crystal & space group & system & functional & remark & result \\
\hline
In$_2$CdPt$_9$ & P$\bar{3}$m1 & - & HSE06 & - & density of states within about 0.4 eV of the Fermi level 0.594 states/eV per atom \\
rocksalt hafnium monocarbide & Fm$\bar{3}$m & - & vdW-DF-cx & - & density of states within about 0.4 eV of the Fermi level 0.143 states/eV per atom \\
CoNiZr$_4$ & I422 & - & WC & - & density of states within about 0.4 eV of the Fermi level 1.220 states/eV per atom \\
V$_4$Ta$_5$Hf$_3$ & I4mm & - & rVV10 & - & density of states within about 0.4 eV of the Fermi level 1.323 states/eV per atom \\
Sn$_5$Si$_7$ & Cm & pressurized to 1.5 GPa & LDA & - & density of states within about 0.4 eV of the Fermi level 0.136 states/eV per atom \\
GaZnN$_2$ & P$\bar{4}$m2 & - & BEEF-vdW & - & density of states within about 0.4 eV of the Fermi level 0.520 states/eV per atom; highest zone-centre vibration of the computed cell 611.8 cm⁻¹ \\
Ta$_2$Se & P4/nmm & - & BEEF-vdW & - & density of states within about 0.4 eV of the Fermi level 0.591 states/eV per atom \\
Sn$_4$Au$_4$La$_2$SrBa & C2/m & - & BEEF-vdW & - & density of states within about 0.4 eV of the Fermi level 0.527 states/eV per atom \\
ordered Al$_{0.5}$In$_{0.5}$Se & P4/mmm & - & PBEsol & - & density of states within about 0.4 eV of the Fermi level 0.454 states/eV per atom; highest zone-centre vibration of the computed cell 171.6 cm⁻¹; energy of mixing from InSe and AlSe in the Fm-3m structure 50.52 meV/atom \\
In$_2$Al$_2$N$_2$PAs & Cm & - & HSE06 & - & density of states within about 0.4 eV of the Fermi level 0.072 states/eV per atom; energy of mixing from In4N2PAs and Al4N2PAs in the Cm structure 9.958 meV/atom \\
Pd6Cu2AgZn3 & P-1 & - & r²SCAN+SOC & - & density of states within about 0.4 eV of the Fermi level 0.411 states/eV per atom \\
Al$_2$Y$_3$La$_3$C$_2$ & Fmmm & - & r2SCAN & - & density of states within about 0.4 eV of the Fermi level 0.526 states/eV per atom \\
VSSe & P3m1 & same cell size and shape as HfSSe & rVV10 & - & density of states within about 0.4 eV of the Fermi level 0.594 states/eV per atom; spin polarisation near the Fermi level 35.70 %; largest spin moment on one atom 1.247 μB \\
Ru$_4$LaCaP$_4$ & Cmmm & - & HSE06 & - & density of states within about 0.4 eV of the Fermi level 0.257 states/eV per atom; shear modulus (Hill average) 85.05 GPa; Young's modulus (Hill average) 201.5 GPa; highest zone-centre vibration of the computed cell 415.4 cm⁻¹; energy of mixing from CaRu2P2 and LaRu2P2 in the I4/mmm structure 7.308 meV/atom; Poisson's ratio (Hill average) 0.184 \\
Ni$_8$Co$_2$FeMn & Fmm2 & - & rev-vdW-DF2 & - & density of states within about 0.4 eV of the Fermi level 1.309 states/eV per atom; spin polarisation near the Fermi level -40.41 %; largest spin moment on one atom 2.945 μB \\
Zr4Te3Se & I4mm & - & HSE06+D3(BJ) & - & density of states within about 0.4 eV of the Fermi level 0.405 states/eV per atom; highest zone-centre vibration of the computed cell 238.9 cm⁻¹; energy of mixing from ZrTe and ZrSe in the P4/nmm structure 20.92 meV/atom \\
MoZrS$_4$ & Pmmn & - & r²SCAN+D3(BJ) & - & density of states within about 0.4 eV of the Fermi level 0.538 states/eV per atom \\
Ba9TeSe2 & C2/m & - & AM05 & - & density of states within about 0.4 eV of the Fermi level 1.304 states/eV per atom \\
yttrium monosilicide & P2$_1$/m & - & HSE06 & - & density of states within about 0.4 eV of the Fermi level 0.422 states/eV per atom \\
Cd$_5$SnSe$_5$Te & P3m1 & - & OFR2 & - & density of states within about 0.4 eV of the Fermi level 0.149 states/eV per atom \\
Ba6AlGaO10 & I-42m & - & SCAN & - & density of states within about 0.4 eV of the Fermi level 0.898 states/eV per atom \\
Cu$_4$Mg$_4$As$_3$P & I4mm & - & vdW-DF3-opt2 & - & density of states within about 0.4 eV of the Fermi level 0.078 states/eV per atom \\
NiFe$_3$Zr$_8$ & P422 & - & PBEsol & - & density of states within about 0.4 eV of the Fermi level 1.125 states/eV per atom; shear modulus (Hill average) 31.72 GPa; Young's modulus (Hill average) 87.88 GPa; highest zone-centre vibration of the computed cell 260.5 cm⁻¹; energy of mixing from Zr2Ni and Zr2Fe in the I4/mcm structure 6.163 meV/atom; Poisson's ratio (Hill average) 0.385 \\
RhPt$_5$Zr$_4$Y$_2$ & I4/mmm & - & rev-vdW-DF2 & - & density of states within about 0.4 eV of the Fermi level 0.812 states/eV per atom \\
Pd5Hg & C2/m & - & rev-vdW-DF2 & - & density of states within about 0.4 eV of the Fermi level 1.291 states/eV per atom \\
Lu$_3$MgO & Pm$\bar{3}$m & - & HSE06 & - & density of states within about 0.4 eV of the Fermi level 0.481 states/eV per atom; shear modulus (Hill average) 51.37 GPa; Young's modulus (Hill average) 125.7 GPa; highest zone-centre vibration of the computed cell 350.5 cm⁻¹; Poisson's ratio (Hill average) 0.223; longitudinal speed of sound in a polycrystal 4.017 km/s \\
La3LuLi4O4 & I4mm & - & AM05 & - & density of states within about 0.4 eV of the Fermi level 0.515 states/eV per atom \\
Ga$_2$InN$_2$Sb & Imm2 & - & PBEsol & - & density of states within about 0.4 eV of the Fermi level 0.216 states/eV per atom; highest zone-centre vibration of the computed cell 693.9 cm⁻¹ \\
Ga$_2$Ni$_9$Ge & P$\bar{3}$m1 & - & HISS & - & density of states within about 0.4 eV of the Fermi level 0.181 states/eV per atom; spin polarisation near the Fermi level 36.24 %; largest spin moment on one atom 0.589 μB \\
platinum digermanide & Fm$\bar{3}$m & - & PBEsol & doubtful & density of states within about 0.4 eV of the Fermi level 0.397 states/eV per atom \\
GaAg$_4$Y$_2$Si$_3$ & Amm2 & - & r2SCAN & - & density of states within about 0.4 eV of the Fermi level 0.253 states/eV per atom; highest zone-centre vibration of the computed cell 468.4 cm⁻¹; energy of mixing from YAg2Si2 and YAg2Ga2 in the I4/mmm structure -9.103 meV/atom \\
MoSi$_5$Ge$_6$ & P3m1 & - & r2SCAN & - & density of states within about 0.4 eV of the Fermi level 0.313 states/eV per atom \\